With r2SCAN+rVV10, we obtain for a shorted capacitor of wurtzite Al0.67Sc0.33N (0001) between Ti-ended TiN(111) electrodes (8 cation planes thick, ordered alloy with zigzag chains of the rarer cation, rock-salt TiN strained to fit the film, abrupt single-domain model, with Pt in place of the metal of the electrode's first plane at its top interface, polarized toward the top interface, planes counted from the interface that the polarization points away from) (remark: not checked against measurements; the electrode is strained by up to 5.6%; an electrode reconstructed) an out-of-plane polar displacement of cations relative to anions in cation layer 7 of 0.58 Å and an out-of-plane polar displacement of cations relative to anions in cation layer 8 of 0.56 Å.